Computed values

With r²SCAN ΔSCF on r²SCAN+rVV10 geometries, we obtain for a C atom (in a molecule with no bond to the surface; bonded to O and Co; one of 6 alike) of intact adsorbed dicobalt hexacarbonyl tert-butylacetylene on a-SiO₂ (4.1 Si-CH₃/nm²) (adsorbed at a surface density of 0.69 × 10¹⁴ per cm²) (remark: not checked against measurements; one small patch, and a learned potential made the glass) an initial-state part of the C 1s shift (relative to C bonded to O and Co in gaseous CCTBA, a mean over 6 such atoms) of -0.39 eV.
With r²SCAN ΔSCF on r²SCAN+rVV10 geometries, we obtain for a C atom (bonded to 3 H and Si; one of 2 alike) of intact adsorbed SiMe2Cl2 on clean (0001) surface of ruthenium (adsorbed at a surface density of 0.99 × 10¹⁴ per cm²) (remark: not checked against measurements; at best metastable, as a reacted form is lower) an initial-state part of the C 1s shift (relative to C bonded to 3 H and Si in gaseous SiMe2Cl2, after adding the adsorbate-free surface's work function) of 1.38 eV.
With r²SCAN ΔSCF on r²SCAN+rVV10 geometries, we obtain for a C atom (in C2H6N; bonded to 3 H and N; C-N 1.45 Å) of the adsorbed product of the step Hf(NMe2)3* → Hf(NMe2)2* + NMe2* (earlier: Hf(NMe2)4 dissociates at its bond to NMe2) on clean TiN(100) (adsorbed at a surface density of 0.86 × 10¹⁴ per cm²) (remark: not checked against measurements; the program warned about the relaxation's electronic state; the product may have lower forms) an initial-state part of the C 1s shift (relative to C bonded to 3 H and N in gaseous Hf(NMe2)4, a mean over 8 such atoms, after adding the adsorbate-free surface's work function) of -0.80 eV.
Calculations on C on Al's site next to Si on Al's site in alpha-Al2O3 (R-3c) (charge 0, atom: C with 3 O at 1.50 Å and 1 Al at 2.10 Å, part of the defect) with r²SCAN ΔSCF (remark: such values missed their lab check) yield an initial-state C 1s binding-energy shift with respect to the C_Al defect with charge +1 of -4.32 eV.
Calculations on a C atom (in C4H10AlO; bonded to 3 H and C; one of 2 alike) of the adsorbed product of the step O-H* + AlMe2(OiPr) → O-AlMe(OiPr)* + CH4 on hydroxylated hexagonal La₂O₃(0001) surface at a coverage of 10.0 OH nm⁻² (adsorbed at a surface density of 0.83 × 10¹⁴ per cm²) with r²SCAN ΔSCF on r²SCAN+rVV10 geometries (remark: not checked against measurements; one of several forms of this termination; the surface is metastable, as it has a lower form; the product may have lower forms) yield an initial-state part of the C 1s shift (relative to C bonded to 3 H and C in gaseous AlMe2(OiPr)) of -0.41 eV.
Calculations on a C atom (in CO; bonded to O, and to N and Ga of the surface) of reacted CO (turned into CH2NO (with NH2 from the slab, on Ga)) on NH₂/H-terminated GaN(101̄0) (one NH₂ on each top-layer Ga, one H on each top-layer N) (adsorbed at a surface density of 1.01 × 10¹⁴ per cm²) with r²SCAN ΔSCF on r²SCAN+rVV10 geometries (remark: not checked against measurements; other products may be lower) yield a C 1s BE shift, initial-state part (reference: C bonded to O in gas-phase CO) of -0.98 eV.
With r²SCAN ΔSCF on r²SCAN+rVV10 geometries, we obtain for a C atom (in C5H7CuO2; bonded to H and 2 C) of the adsorbed product of the step Cu(acac)2 → Cu(acac)* + acac* on clean (111) surface of iridium (adsorbed at a surface density of 0.98 × 10¹⁴ per cm²) (remark: not checked against measurements; the product may have lower forms) a C 1s binding-energy shift excluding final-state relaxation, with the pre-adsorption surface work function added (reference: C bonded to 4 H in gas-phase CH₄) of 1.58 eV.
Calculations on a C atom (bonded to 3 H and C) of intact adsorbed AlH3(NEtMe2) on clean (111) surface of copper (adsorbed at a surface density of 1.14 × 10¹⁴ per cm²) with r²SCAN ΔSCF on r²SCAN+rVV10 geometries (remark: not checked against measurements; at best metastable, as a reacted form is lower) yield an initial-state part of the C 1s shift (relative to C bonded to 3 H and C in gaseous AlH3(NEtMe2), after adding the adsorbate-free surface's work function) of 1.34 eV.
Calculations on a C atom (bonded to 2 C and 2 Co) of intact adsorbed dicobalt hexacarbonyl tert-butylacetylene on bare monoclinic ZrO2(-111) (coverage 0.75 per nm²) with r²SCAN ΔSCF on r²SCAN+rVV10 geometries (remark: not checked against measurements; at best metastable, as a reacted form is lower) yield an initial-state part of the C 1s shift (relative to C bonded to 2 C and 2 Co in gaseous CCTBA) of -0.43 eV.
Calculations on a C atom (bonded to 3 H and C; one of 4 alike) of intact adsorbed Hf(NEtMe)4 on bare C54-TiSi2(001) (coverage 0.64 per nm²) with r²SCAN ΔSCF on r²SCAN+rVV10 geometries (remark: not checked against measurements; the thin slab distorts; the surface is metastable, as it has a lower form) yield an initial-state part of the C 1s shift (relative to C bonded to 3 H and C in gaseous Hf(NEtMe)4, after adding the adsorbate-free surface's work function) of 0.82 eV.